First-principles data

compound; case; theory; remark; result
(110) surface of silicon with every outermost atom terminated by a single hydrogen atom; "etch step (*Si)(*SiH)SiF2 + HF(g) + H2O(g) → (*SiH)SiF3 + *SiH + H2O(g) (HF breaking the Si-Si back bond, with H2O as the proton's relay; once the site has reacted with 1 HF), simulation box with 1.25 nm² in-plane area"; transition-state theory on HSE06-D3(BJ)//r²SCAN+rVV10 with a ωB97M-V cluster correction; r2SCAN+rVV10 missed its lab check on barriers; "base-10 logarithm of the first-order rate constant in s⁻¹ for reaction of the adsorbed reactant at 25 °C -2.4; base-10 logarithm of the first-order rate constant in s⁻¹ for reaction of the adsorbed reactant at 250 °C 3.0; base-10 logarithm of the first-order rate constant in s⁻¹ for reaction of the adsorbed reactant at 600 °C 5.7"
otherwise uncovered silicon (001) surface with 2×1 periodicity; reaction CH3* + H* → CH4(g) (recombinative desorption) at neighbouring atoms of two dimers in one row (Ge-CH3 and Ge-H), slab model with a 2.36 nm² lateral cell; transition-state theory on HSE06-D3(BJ)//r²SCAN+rVV10; "r2SCAN+rVV10 missed its lab check on barriers; the reference surface relaxed to a lower form"; "log10 k (k in s⁻¹) at 400 °C -4.4; log10 k (k in s⁻¹) at 600 °C -0.4; log10 k (k in s⁻¹) at 800 °C 2.1; log10 k (k in s⁻¹) at 1000 °C 3.9"
α-cristobalite SiO2(101) with 4.9 single Si-OH groups per nm²; "reaction O-Mo(NtBu)2(NMe2)* + H2S → O-Mo(NtBu)2(SH)* + HNMe2 (co-reactant's ligand exchange; following O-H* + Mo(NtBu)2(NMe2)2 → O-Mo(NtBu)2(NMe2)* + HNMe2; the grafted Mo is bonded to one O of the surface), slab model with a 1.63 nm² lateral cell"; transition-state theory on rev-vdW-DF2//r²SCAN+rVV10; "r2SCAN+rVV10 missed its lab check on barriers; the products lie above the transition state"; "log10[k(300 °C)/s⁻¹], starting from an intermediate 7.3; log10[k(400 °C)/s⁻¹], starting from an intermediate 8.0"
dimerized Ge(100)-(2×1) with one terminal Ge-H bond per dimer atom; etch step (*Ge)2(*GeH)GeH + H2O(g) + H2O(g) → (*Ge)2GeH(OH) + *GeH2 + H2O(g) (H2O breaking the Ge-Ge dimer bond, with a second H2O as the proton's relay), simulation box with 1.28 nm² in-plane area; transition-state theory on r²SCAN+rVV10; this method missed its lab check on barriers; "base-10 logarithm of the first-order rate constant in s⁻¹ for reaction of the adsorbed reactant at 25 °C -7.9; base-10 logarithm of the first-order rate constant in s⁻¹ for reaction of the adsorbed reactant at 250 °C 0.2; base-10 logarithm of the first-order rate constant in s⁻¹ for reaction of the adsorbed reactant at 600 °C 4.5"
GaN(10-10) with full NH2 coverage of the surface Ga sites and full H coverage of the surface N sites (one per site); reaction N-H* + SiMe3(NMe2) → N-SiMe3* + HNMe2 (first ligand exchange), slab model with a 0.99 nm² lateral cell; transition-state theory on ωB97M-V//r²SCAN+rVV10; r2SCAN+rVV10 missed its lab check on barriers; "log₁₀ of the first-order rate constant for reaction from the adsorbed state, in s⁻¹, at 100 °C -11.9; log₁₀ of the first-order rate constant for reaction from the adsorbed state, in s⁻¹, at 200 °C -6.7; log₁₀ of the first-order rate constant for reaction from the adsorbed state, in s⁻¹, at 300 °C -3.3; log₁₀ of the first-order rate constant for reaction from the adsorbed state, in s⁻¹, at 400 °C -0.9"